DFT results

1. trigonal Pb3S2Se(10-10) [P-3m1], 11.0 Å thin film: TPSS valence band maximum below the vacuum level 4.79 eV